First-principles data

CsGdO$_{16}$Sn$_{12}$Sr$_2$ (No. 143)
functional: DFT-HSE06
computed E$_g$^dir: 2.54 eV